Computed values

## diffusion of the interstitial N along the (114)[1-10] symmetric tilt grain boundary in C11b WSi2
PBEsol results
remark: not checked against measurements
segregation energy from the same defect in bulk WSi2 (negative if bound): -2.24 eV